DFT results

* ZnSnGePAs (P1), +1% biaxial strain in the (001) plane: HSE calculated energy gap 0.5 eV
* mercury strontium arsenide Hg4SrAs2 (R-3m), under uniaxial strain of -2.4% in the [11-20] direction: HSE calculated energy gap 0.0 eV
* manganese platinum oxide MnPt3O8 (R-3m): r2SCAN+rVV10 calculated energy gap 1.4 eV
* Sb4S3 (R-3m), (0001)-plane biaxial strain: -0.5%: r2SCAN+D3(BJ) calculated energy gap 0.0 eV
* orthorhombic zinc germanium nitride, under uniaxial strain of +1% in the [001] direction: HSE calculated energy gap 3.2 eV [measured: unstrained ZnGeN2 (orthorhombic, Pna21): band gap 3.3 eV]
* Ba-Ag-Au-Bi compound Ba4AgAu2Bi (R-3m): HSE calculated energy gap 0.0 eV
* lithium gallium manganese oxide LiGaMn2O6 (R3), ↑↓↑↓ spin stacking of (0001) planes: HSE calculated energy gap 2.8 eV
* germanium disulfide (P4_2/nmc), under uniaxial strain of +1% in the [001] direction: HSE06+D3 calculated energy gap 2.4 eV [measured: unstrained GeS2 (phase not stated): band gap 3.4 eV]
* Cu2In4AsPSe4 (C222): HSE12s calculated energy gap 0.8 eV
* Pb4Sn2S3Se3 (Cm), -1.5% (100) biaxial strain, out-of-plane dimension fixed: MS-PBEl calculated energy gap 0.3 eV
* calcium magnesium zinc germanide Ca4MgZn3Ge4 (Imm2): HSE calculated energy gap 0.0 eV
* 3R-Ta2CS2 (R-3m): r2SCAN+D3(BJ) calculated energy gap 0.0 eV
* C7H5NS5 (P-1), under uniaxial strain of -1.5% in the [100] direction: HISS calculated energy gap 1.9 eV
* chromium indium phosphide Cr6InP (Pm-3): HSEsol calculated energy gap 0.0 eV
* PtAuO2 (P2/m), -3% uniaxial strain along [001]: HSE calculated energy gap 0.0 eV
* L12 TiPd3, under uniaxial strain of -2.4% in the [111] direction: HSE calculated energy gap 0.0 eV
* Ta-Nb-W-Mo compound TaNbWMo (F-43m): HISS calculated energy gap 0.0 eV
* Nb3Si2 (P4/mbm), -3% biaxial strain in the (110) plane, other dimensions held: MN15-L calculated energy gap 0.0 eV
* Sr4PSbICl (P-1), P2/m order: CAM-B3LYP calculated energy gap 4.7 eV
* Pd-Pt-Au-Zn compound Pd2PtAuZn (Cmcm): GGA-PBEsol calculated energy gap 0.0 eV
* CsKTeSe (P3m1), under uniaxial strain of +2.4% in the [11-20] direction: HSE calculated energy gap 1.5 eV
* Pb5Se6 (C2/m): HSE calculated energy gap 0.0 eV
* ruthenium copper oxide RuCu2O5 (I4mm): PBEsol+DMFT calculated energy gap 0.8 eV
* Fe2S3 (P21/m): BLYP calculated energy gap 0.0 eV